| Crystal | Space group | Case | Functional | Remark | Result |
|---|---|---|---|---|---|
| hexagonal GaN | - | Mn_Ga, defect conc. 1E20/cm3, q = -1, 5 unpaired e⁻, directional avg., excl. free-carrier scattering | r²SCAN + T-matrix and Boltzmann transport | this method missed its lab check on dopants that give free carriers; the defect's scattering is probably a little low; leaves out scattering by the defect's spin or reorientation | lattice thermal conductivity at 300 K with defect scattering from force-constant changes only 157 W m⁻¹ K⁻¹ |
| ZnInGaO4 | R3m | Fe on Zn's site, ordered model, charge +2, 4 unpaired electrons, no free-carrier scattering, 1e20 defects/cm³, averaged over directions | PBEsol (partly with r²SCAN force constants) + T-matrix and Boltzmann transport | the same calculation in r2SCAN missed its lab check on dopants that give free carriers; the defect's scattering is probably a little low; leaves out scattering by the defect's spin or reorientation; the real, disordered material conducts heat much less well | lattice thermal conductivity at 300 K with defect scattering from force-constant changes only 19.0 W m⁻¹ K⁻¹ |
| cubic GaP | - | Sb_P, with 1 × 10²⁰ cm⁻³ of charge-neutral defects | r²SCAN + T-matrix and Boltzmann transport | this method missed its lab check | k_L (T = 300 K, boundary scattering length 20 nm) 6.49 W m⁻¹ K⁻¹; k_L (T = 300 K, boundary scattering length 100 nm) 13.8 W m⁻¹ K⁻¹; k_L (T = 300 K, boundary scattering length 1000 nm) 25.1 W m⁻¹ K⁻¹ |
| beta-SiC | - | Ni_i, zero net charge | HSE06 (partly with r²SCAN force constants) + T-matrix and Boltzmann transport | the same calculation in r2SCAN missed its lab check; may not be converged in the phonon mesh | lattice thermal conductivity (LTC) with 1 × 10^17 defects/cm^3 at T = 300 K 538 W m⁻¹ K⁻¹; κ_L at 300 K with 1 × 10¹⁸ defects/cm³ 514 W m⁻¹ K⁻¹; lattice thermal conductivity κ_l (300 K, 1e19 defects/cm³) 422 W m⁻¹ K⁻¹; lattice thermal conductivity at 300 K for a defect concentration of 1 × 10²⁰ cm⁻³ 245 W m⁻¹ K⁻¹; lattice thermal conductivity κ_L (300 K, 1e21 defects/cm³) 92.4 W m⁻¹ K⁻¹ |
| zinc-blende InAs | F-43m, #216 | Y_In, zero net charge | PBEsol (partly with r²SCAN force constants) + T-matrix and Boltzmann transport | the same calculation in r2SCAN missed its lab check; the host's gap nearly or wholly closes in this functional | lattice thermal conductivity (LTC) with 1 × 10^17 defects/cm^3 at T = 300 K 20.8 W m⁻¹ K⁻¹; κ_L at 300 K with 1 × 10¹⁸ defects/cm³ 20.4 W m⁻¹ K⁻¹; lattice thermal conductivity κ_l (300 K, 1e19 defects/cm³) 17.9 W m⁻¹ K⁻¹; lattice thermal conductivity at 300 K for a defect concentration of 1 × 10²⁰ cm⁻³ 11.3 W m⁻¹ K⁻¹; lattice thermal conductivity κ_L (300 K, 1e21 defects/cm³) 5.56 W m⁻¹ K⁻¹ |
| zinc-blende Ge0.5Si0.5 | - | Hf_Ge, ordered cell, q = 0, Hf relaxed off-site, n_def = 1e20 cm⁻³ | r²SCAN + T-matrix and Boltzmann transport | this method missed its lab check; the real, disordered material conducts heat much less well | k_L (T = 300 K, boundary scattering length 20 nm) 6.80 W m⁻¹ K⁻¹; k_L (T = 300 K, boundary scattering length 100 nm) 12.0 W m⁻¹ K⁻¹; k_L (T = 300 K, boundary scattering length 1000 nm) 17.1 W m⁻¹ K⁻¹ |
| cubic diamond (C) | - | N_C, -1 charge state, 1 × 10²⁰ defects per cm³, excluding phonon scattering by free carriers | PBEsol (partly with r²SCAN force constants) + T-matrix and Boltzmann transport | the same calculation in r2SCAN missed its lab check on dopants that give free carriers; from a small supercell, whose images affect the defect strongly | phonon thermal conductivity at 300 K with the defect's mass mismatch but unchanged force constants 2220 W m⁻¹ K⁻¹; lattice thermal conductivity at 300 K with defect scattering from force-constant changes only 969 W m⁻¹ K⁻¹ |
| MgO | Fm-3m, #225 | N_O, -1 charge state, 1 × 10²⁰ defects per cm³, excluding phonon scattering by free carriers | HSE06 (partly with r²SCAN force constants) + T-matrix and Boltzmann transport | the same calculation in r2SCAN missed its lab check on dopants that give free carriers | phonon thermal conductivity at 300 K with the defect's mass mismatch but unchanged force constants 54.8 W m⁻¹ K⁻¹ |
| cubic BAs | F-43m, #216 | Co_B, defect charge -1, spin moment 3 μ_B, concentration 1·10²⁰ cm⁻³, neglecting scattering by free electrons and holes | r²SCAN + T-matrix and Boltzmann transport | this method missed its lab check on dopants that give free carriers; leaves out scattering by the defect's spin or reorientation | phonon thermal conductivity at 300 K with the defect's mass mismatch but unchanged force constants 303 W m⁻¹ K⁻¹; lattice thermal conductivity at 300 K with defect scattering from force-constant changes only 209 W m⁻¹ K⁻¹ |
| zinc-blende InP | - | O_P, 1 × 10²⁰ cm⁻³ neutral defects, each with 1 unpaired spin | PBEsol (partly with r²SCAN force constants) + T-matrix and Boltzmann transport | the same calculation in r2SCAN missed its lab check; leaves out scattering by the defect's spin or reorientation | k_L (T = 300 K, boundary scattering length 20 nm) 4.09 W m⁻¹ K⁻¹; k_L (T = 300 K, boundary scattering length 100 nm) 9.79 W m⁻¹ K⁻¹; k_L (T = 300 K, boundary scattering length 1000 nm) 21.7 W m⁻¹ K⁻¹ |
| diamond-cubic Ge | Fd-3m | C on Ge's site, neutral, 1e20 defects/cm³ | HSE06 (partly with r²SCAN force constants) + T-matrix and Boltzmann transport | the same calculation in r2SCAN missed its lab check | k_L (T = 300 K, boundary scattering length 20 nm) 7.21 W m⁻¹ K⁻¹; k_L (T = 300 K, boundary scattering length 100 nm) 14.8 W m⁻¹ K⁻¹; k_L (T = 300 K, boundary scattering length 1000 nm) 27.8 W m⁻¹ K⁻¹ |
| wurtzite AlN | P63mc | C on Al's site, neutral, 1 unpaired electron, C relaxed off the site, 1e20 defects/cm³, averaged over directions | r²SCAN + T-matrix and Boltzmann transport | this method missed its lab check; leaves out scattering by the defect's spin or reorientation | k_L (T = 300 K, boundary scattering length 20 nm) 28.7 W m⁻¹ K⁻¹; k_L (T = 300 K, boundary scattering length 100 nm) 61.9 W m⁻¹ K⁻¹; k_L (T = 300 K, boundary scattering length 1000 nm) 117 W m⁻¹ K⁻¹ |
| monoclinic HfO2 | P21/c, #14 | Al_Hf, charge state -1, free-carrier scattering neglected, defect concentration 1×10²⁰ cm⁻³, lattice parameters a < b < c | r²SCAN + T-matrix and Boltzmann transport | this method missed its lab check on dopants that give free carriers; the defect's scattering is probably a little low; the host's anharmonic force constants fit less well than usual | κ_L along a at 300 K 11.3 W m⁻¹ K⁻¹; lattice thermal conductivity along the b axis at 300 K 12.4 W m⁻¹ K⁻¹; lattice thermal conductivity perpendicular to the ab plane at 300 K 9.71 W m⁻¹ K⁻¹ |
| beta-Ga2O3 | C2/m | P on O's site, threefold (two tetrahedral Ga neighbors) O site, charge -1, P relaxed off the site, no free-carrier scattering, averaged over directions | PBEsol (partly with r²SCAN force constants) + T-matrix and Boltzmann transport | the same calculation in r2SCAN missed its lab check on dopants that give free carriers; the defect's scattering is probably a little low | lattice thermal conductivity (LTC) with 1 × 10^17 defects/cm^3 at T = 300 K 17.0 W m⁻¹ K⁻¹; κ_L at 300 K with 1 × 10¹⁸ defects/cm³ 16.9 W m⁻¹ K⁻¹; lattice thermal conductivity κ_l (300 K, 1e19 defects/cm³) 16.4 W m⁻¹ K⁻¹; lattice thermal conductivity at 300 K for a defect concentration of 1 × 10²⁰ cm⁻³ 13.2 W m⁻¹ K⁻¹; lattice thermal conductivity κ_L (300 K, 1e21 defects/cm³) 6.95 W m⁻¹ K⁻¹ |
| β-Si3N4 | P63/m | As on N's site, 6h N site, neutral, As relaxed off the site, 1e20 defects/cm³, averaged over directions | PBEsol (partly with r²SCAN force constants) + T-matrix and Boltzmann transport | the same calculation in r2SCAN missed its lab check; may not be converged in the phonon mesh; this method makes the pure crystal's conductivity far too high | phonon thermal conductivity at 300 K with the defect's mass mismatch but unchanged force constants 84.0 W m⁻¹ K⁻¹; lattice thermal conductivity at 300 K with defect scattering from force-constant changes only 87.0 W m⁻¹ K⁻¹ |
| wurtzite ZnO | P63mc | Be on Zn's site, neutral, averaged over directions | PBEsol (partly with r²SCAN force constants) + T-matrix and Boltzmann transport | the same calculation in r2SCAN missed its lab check | lattice thermal conductivity (LTC) with 1 × 10^17 defects/cm^3 at T = 300 K 46.4 W m⁻¹ K⁻¹; κ_L at 300 K with 1 × 10¹⁸ defects/cm³ 46.3 W m⁻¹ K⁻¹; lattice thermal conductivity κ_l (300 K, 1e19 defects/cm³) 45.2 W m⁻¹ K⁻¹; lattice thermal conductivity at 300 K for a defect concentration of 1 × 10²⁰ cm⁻³ 37.6 W m⁻¹ K⁻¹; lattice thermal conductivity κ_L (300 K, 1e21 defects/cm³) 17.9 W m⁻¹ K⁻¹ |
| zinc-blende GaSb | - | Si_Sb, -1 charge state, 1 × 10²⁰ defects per cm³, excluding phonon scattering by free carriers | PBEsol (partly with r²SCAN force constants) + T-matrix and Boltzmann transport | the same calculation in r2SCAN missed its lab check on dopants that give free carriers; the host's gap nearly or wholly closes in this functional | phonon thermal conductivity at 300 K with the defect's mass mismatch but unchanged force constants 23.4 W m⁻¹ K⁻¹ |
| α-Al2O3 | - | Zr_Al, charge state +1, free-carrier scattering neglected, directionally averaged | PBEsol (partly with r²SCAN force constants) + T-matrix and Boltzmann transport | the same calculation in r2SCAN missed its lab check on dopants that give free carriers; the defect's scattering is probably a little low | lattice thermal conductivity (LTC) with 1 × 10^17 defects/cm^3 at T = 300 K 36.4 W m⁻¹ K⁻¹; κ_L at 300 K with 1 × 10¹⁸ defects/cm³ 36.2 W m⁻¹ K⁻¹; lattice thermal conductivity κ_l (300 K, 1e19 defects/cm³) 34.5 W m⁻¹ K⁻¹; lattice thermal conductivity at 300 K for a defect concentration of 1 × 10²⁰ cm⁻³ 26.8 W m⁻¹ K⁻¹; lattice thermal conductivity κ_L (300 K, 1e21 defects/cm³) 13.5 W m⁻¹ K⁻¹ |
| zinc-blende AlAs | F-43m, #216 | Hf_Al, defects of charge +1, ignoring scattering from mobile carriers | r²SCAN + T-matrix and Boltzmann transport | this method missed its lab check on dopants that give free carriers; the defect's scattering is probably a little low | lattice thermal conductivity (LTC) with 1 × 10^17 defects/cm^3 at T = 300 K 99.6 W m⁻¹ K⁻¹; κ_L at 300 K with 1 × 10¹⁸ defects/cm³ 93.2 W m⁻¹ K⁻¹; lattice thermal conductivity κ_l (300 K, 1e19 defects/cm³) 66.4 W m⁻¹ K⁻¹; lattice thermal conductivity at 300 K for a defect concentration of 1 × 10²⁰ cm⁻³ 28.1 W m⁻¹ K⁻¹; lattice thermal conductivity κ_L (300 K, 1e21 defects/cm³) 9.11 W m⁻¹ K⁻¹ |
| c-BN | - | Zr_B, +1 charge state, 1 × 10²⁰ defects per cm³, excluding phonon scattering by free carriers | HSE06 (partly with r²SCAN force constants) + T-matrix and Boltzmann transport | the same calculation in r2SCAN missed its lab check on dopants that give free carriers; the defect's scattering is probably a little low; from a small supercell, whose images affect the defect strongly | lattice thermal conductivity at 300 K with defect scattering from force-constant changes only 316 W m⁻¹ K⁻¹ |
| diamond cubic Si | - | Au_Si, -1 charge state, 1 × 10²⁰ defects per cm³, excluding phonon scattering by free carriers | HSE06 (partly with r²SCAN force constants) + T-matrix and Boltzmann transport | the same calculation in r2SCAN missed its lab check on dopants that give free carriers; rough, as its electronic state depends on the k-points; the force constants are rough | phonon thermal conductivity at 300 K with the defect's mass mismatch but unchanged force constants 61.3 W m⁻¹ K⁻¹; lattice thermal conductivity at 300 K with defect scattering from force-constant changes only 65.4 W m⁻¹ K⁻¹ |
| wurtzite BeO | - | Zn_Be, -2 charge state, 1 × 10²⁰ defects per cm³, excluding scattering by free carriers, isotropic average | HSE06 (partly with r²SCAN force constants) + T-matrix and Boltzmann transport | the same calculation in r2SCAN missed its lab check on dopants that give free carriers; the defect's scattering is probably a little low | k_L (T = 300 K, boundary scattering length 20 nm) 35.7 W m⁻¹ K⁻¹; k_L (T = 300 K, boundary scattering length 100 nm) 62.7 W m⁻¹ K⁻¹; k_L (T = 300 K, boundary scattering length 1000 nm) 86.6 W m⁻¹ K⁻¹ |